Calculated properties

| Compound | Space group | System | Method | Lowest antisite pair formation energy [eV] |
|---|---|---|---|---|
| ordered GeTe0.25Se0.75 | R3m | elements: metals | r²SCAN+rVV10 | 1.19 |
| spinel magnesium chromite | - | - | r²SCAN+U | 2.03 |
| Fe14InGe | P4/mmm | - | r²SCAN | -0.58 |
| Li3Ni2SbO6 | C2/m | elements: metals | r²SCAN+U | 0.44 |
| Pd4GeAs | Pnma | - | r²SCAN | 0.18 |
| Tm2InTe | Cmcm | - | r²SCAN+rVV10 | 1.07 |
| KBiTe2 | R-3m | - | r²SCAN | 1.19 |
| Ta3GaC2 | P63/mmc | - | r²SCAN | 4.62 |
| MnPdGe | P-62m | - | r²SCAN | 0.58 |
| TaRu2 | Pnma | - | r²SCAN | 1.51 |
| ScCuSi | Pnma | - | r²SCAN | 1.59 |
| Hf3NiGe3 | C2/m | - | r²SCAN | 1.55 |